First-principles data

Task: estimate the DFT (PBEsol) result for a freestanding sheet of SnSSe (+1% in-plane biaxial strain).
Answer: ionization potential (IP) 6.23 eV

Q: What does DFT (LDA) give for a freestanding sheet of Hf2TiS3Se3?
A: The ionization potential (IP) is 5.59 eV.

Task: estimate the DFT (r2SCAN) result for a freestanding sheet of ordered GaSe0.5S0.5 (remark: doubtful).
Answer: ionization potential (IP) 5.73 eV

Q: What does DFT (r2SCAN) give for a freestanding sheet of Si3C5 (-1.6% in-plane biaxial strain) (remark: doubtful)?
A: The ionization potential (IP) is 4.87 eV.

Q: What does DFT (PBEsol) give for a freestanding sheet of ZnCdP2S6 (+2% in-plane biaxial strain)?
A: The ionization potential (IP) is 6.32 eV.

Task: estimate the vdW-DF-cx result for a freestanding sheet of Ba2SnGeSe4 (same cell size and shape as Ba2SnGeS4) (remark: doubtful).
Answer: ionization potential (IP) 2.53 eV

Task: estimate the DFT (r2SCAN) result for a freestanding sheet of tin(II) oxide.
Answer: ionization potential (IP) 5.81 eV

Q: What does r2SCAN+D3(BJ) give for a freestanding sheet of ordered Mg0.5Zn0.5Cl2?
A: The ionization potential (IP) is 8.24 eV.